Simulation summary

interstitial C atom close to the interface between SiO2 and 4H-SiC(11-20), 0.7 Å into the amorphous SiO2 from interface 2, bonded to 1 C + 1 O at charge +2, bonded to 1 O + 2 Si at charge -2 | DFT-HSE06 (remark: one site in one model; includes a wider rearrangement of the stack; this method missed its lab check) | effective correlation energy U for defect charge q = +1 -1.38 eV | effective correlation energy U for defect charge q = 0 2.77 eV